crystal & case & method & remark & result \\
\hline
(NH$_2$ + H)/Si(100)-(2×1) (one pair per dimer, all NH$_2$ on one side of the row) & C atom (in C2H4O2; bonded to 2 O and C, and to Si of the surface) of reacted acetic acid (inserted into a surface Si-Si bond), coverage = 0.85/nm2 & HSE06 ΔSCF on r2SCAN+rVV10 geometries & other products may be lower & core-level C 1s binding energy (from the vacuum level of the adsorbate-free surface, calibrated to one measured line) 291.46 eV \\
amorphous SiO2 with 4.1 OH per nm² & C atom (in a molecule with no bond to the surface; bonded to 3 H and C; one of 6 alike) of intact adsorbed SiH2(NHtBu)2, coverage 0.69 per nm² & r2SCAN ΔSCF on r2SCAN+rVV10 geometries & its lab check passed, but had no case like this; one small patch, and a learned potential made the glass; the surface is metastable, as it has a lower form & core-level C 1s binding energy (from the vacuum level of the adsorbate-free surface, calibrated to one measured line) 289.88 eV \\
bare Mo(110) & C atom (bonded to 3 H and In; one of 2 alike) of intact adsorbed InMe3, coverage 0.89 per nm² & RPBE ΔSCF on r2SCAN+rVV10 geometries & its lab check passed, but had no case like this; partly dissociated, with a bond stretched by over 18%; at best metastable, as a reacted form is lower & core-level C 1s binding energy (from the Fermi level, calibrated to one measured line) 283.02 eV \\
hydroxylated m-HfO$_2$(-111) with terminal and bridging OH coverages of 2.3 and 2.3 nm⁻² & C atom (in C7H9Ru; bonded to 3 H and C) of the adsorbed product of the step O-H* + Ru(EtCp)2 → O-Ru(EtCp)* + EtCpH, coverage = 0.76/nm2 & r2SCAN ΔSCF on r2SCAN+rVV10 geometries & its lab check passed, but had no case like this; the product may have lower forms & core-level C 1s binding energy (from the vacuum level of the adsorbate-free surface, calibrated to one measured line) 289.83 eV \\
clean Ru(0001) & C atom (bonded to 3 H and C; one of 3 alike) of intact adsorbed NEt3, coverage = 0.99/nm2 & PBEsol ΔSCF on r2SCAN+rVV10 geometries & its lab check passed, but had no case like this; the hole is probably overscreened in this small cell; a charge-transfer final state, so the main line may lie higher & core-level C 1s binding energy (from the Fermi level, calibrated to one measured line) 285.47 eV \\
β-Si$_3$N$_4$(0001) (6.0 NH$_2$/nm², 6.0 NH/nm²) & C atom (in C2F3O2, which has no bond to the surface; bonded to 3 F and C) of reacted CF3COOH (split into C2F3O2 (with no bond to the surface) and H (on N)), coverage = 0.67/nm2 & PBEsol ΔSCF on r2SCAN+rVV10 geometries & its lab check passed, but had no case like this; other products may be lower & core-level C 1s binding energy (from the vacuum level of the adsorbate-free surface, calibrated to one measured line) 295.81 eV \\
amorphous Al$_2$O$_3$ with 7.2 OH groups/nm² & C atom (bonded to 3 C) of intact adsorbed benzaldehyde, coverage = 0.90/nm2 & r2SCAN ΔSCF on r2SCAN+rVV10 geometries & its lab check passed, but had no case like this; one small patch, and a learned potential made the glass; the surface is metastable, as it has a lower form; less sure, as electrons probably drifted into a level that the hole pulls down & core-level C 1s binding energy (from the vacuum level of the adsorbate-free surface, calibrated to one measured line) 290.91 eV \\